According to CCSD(T)//ωB97X-D3(BJ), the process ZnBr(g) + e⁻ → Zn⁺(g) + Br(g) + 2e⁻ (remark: not checked against measurements) has an E$_{th}$ (thermochemical, 0 K) of 10.99 eV. According to transition-state theory on r2SCAN+rVV10, the reaction HfCl4 → HfCl3* + Cl* on Mo(110), with half a layer of O in threefold hollows (2×1) (1.12 nm² cell, gas at 10 Pa) (remark: this method missed its lab check on sticking probabilities; an upper limit; no saddle was found) has a log10 of the net rate per site in s⁻¹ at 150 °C, for this reaction in the absence of competing ones of 4.2, a log10 of the net rate per site in s⁻¹ at 250 °C, for this reaction in the absence of competing ones of 4.1, a log10 of the net rate per site in s⁻¹ at 350 °C, for this reaction in the absence of competing ones of 4.1 and a log10 of the net rate per site in s⁻¹ at 450 °C, for this reaction in the absence of competing ones of 4.0. According to r2SCAN+rVV10//rev-vdW-DF2, the reaction CH3CH* → CH2CH* + H* on Al-terminated Al3Ta(110) (remark: the same calculation in rev-vdW-DF2 missed its lab check) has a barrier height from the adsorbed reactant to the transition state of 1.23 eV. At the TASK on r2SCAN geometries level, GaN (P63mc) with Ge on 2.08% of the N sites (9.2×10²⁰ cm⁻³) (periodic array of neutral dopants, at the undoped r2SCAN lattice, no spin-orbit coupling) (remark: not checked against measurements) shows a dopant-induced CB edge shift (host-core reference) of 0.085 eV, a conduction-band-edge spectral weight after doping of 95 %, a Ge character of the CBM of 0.8 % and a CBM exchange splitting ΔE$_{ex}$ (minority − majority) of 0.012 eV. At the HSE06 on r2SCAN geometries level, an O atom (bonded to 3 Ga; 2.25 Å from the defect) at interstitial H (charge +1; as a hydroxyl; nearest metals Ga at 2.3 Å, Ga at 2.3 Å, Ga at 2.8 Å, Ga at 2.8 Å and Ga at 3.2 Å) in Ga$_{2}$O$_{3}$ with an amorphous structure (remark: such values missed their lab check; a learned potential made the glass) shows an electric quadrupole coupling constant C_Q of the O-17 nucleus of 6.65 MHz. According to RPBE//rev-vdW-DF2, SiBr$_{3}$N(CH$_{3}$)$_{2}$(ads) → N(CH$_{3}$)$_{2}$(ads) + SiBr$_{3}$(ads) on TiSi(210) (Si termination, cell axes b < c < a) (remark: not checked against measurements) has a ΔE$_{rxn}$ (species adsorbed separately) of -0.76 eV. According to ωB97M-V//ωB97X-D3(BJ), the gas-phase dissociation BMeI2⁻ → BI2⁻ + CH3 (remark: not checked against measurements) has a dissociation energy at 0 K of 3.21 eV. According to ωB97X-D3(BJ), gaseous SnOCl (name: chlorooxotin) has a vibrational zero-point energy of 0.067 eV. According to collision theory for hard spheres 5 Å across, the insertion channel of the gas-phase SiH2 + RuCl2(CO)3 reaction leading to Ru(SiH2Cl)Cl(CO)3 (remark: not checked against measurements; no saddle was found, and the real rate may be far lower; may be far slower at low pressure) has a log10 rate constant (upper bound, cm3 molecule-1 s-1, 100 °C, high-P limit) of -9.4, a log10 rate constant (upper bound, cm3 molecule-1 s-1, 200 °C, high-P limit) of -9.3, a log10 rate constant (upper bound, cm3 molecule-1 s-1, 300 °C, high-P limit) of -9.3 and a log10 rate constant (upper bound, cm3 molecule-1 s-1, 400 °C, high-P limit) of -9.2. According to r²SCAN, a Ga atom (neighbours O at 1.83, 1.85 and 1.90 Å; nearest metal Ga at 3.12 Å; 1.83 Å from the defect) with the most spin in its sphere at an O vacancy (charge +1; the missing O was bonded to 1 Ga and 3 Zn; nearest metals Ga at 1.8 Å, Zn at 2.1 Å, Zn at 2.9 Å, Zn at 3.1 Å and Ga at 3.3 Å) in amorphous phase of InGaZnO$_{4}$ (3 K/ps quench) (remark: a learned potential made the glass; it may ionize in a larger cell; this form is never the stable one in HSE06) has an integrated s spin density within the atom's PAW sphere of 0.115 electrons, a p spin population ρ$_{p}$ inside the atom's PAW sphere of 0.115 electrons and a d-orbital spin population in the atom's PAW sphere of 0.000 electrons. At the HSE06 on r2SCAN+rVV10 geometries level, perovskite BaZrO3 with 1 Ca for Ba in 8 formula units (stress-free, space group Pm) (remark: not checked against measurements) shows a computed VBM–CBM gap of 4.8 eV. At the PBE0-D3(BJ)//ωB97X-D3(BJ) level, the gas-phase electron-impact dissociative ionization e + IrF(CO)$_{2}$ → IrF(CO)⁺ + CO + 2e (remark: not checked against measurements; includes a large, rough spin-orbit shift) shows an E$_{th}$ (thermochemical, 0 K) of 12.42 eV.